According to TASK on r²SCAN geometries, MgZnO2:Si (Pmc2₁, No. 26) with Si substituting for 3.12% of the Mg (6.6×10²⁰ cm⁻³) (ordered alloy, neutral dopants in a periodic supercell, undoped r2SCAN lattice parameters, without SOC) (remark: the same calculation in HSE06 missed its lab check) has an optical effective mass along a (undoped host with as many electrons in rigid bands) of 0.502 m_e, an optical effective mass along b (undoped host with as many electrons in rigid bands) of 0.531 m_e and an optical effective mass along c (undoped host with as many electrons in rigid bands) of 0.513 m_e. According to LAK on r²SCAN geometries, C2/m β-Ga2O3 with 8.33% Re-for-Ga substitution (3.2×10²¹ dopants per cm³) (periodic supercell, dopant charge state q = 0, site next to 6 O, undoped r2SCAN cell parameters, SOC not included) (remark: the same calculation in HSE06 missed its lab check; dopant states pin the Fermi level, so the carrier count is an estimate) has an optical effective mass along a (undoped host with as many electrons in rigid bands) of 0.355 m_e, an optical effective mass along b (undoped host with as many electrons in rigid bands) of 0.352 m_e and an optical effective mass normal to a and b (undoped host with as many electrons in rigid bands) of 0.343 m_e.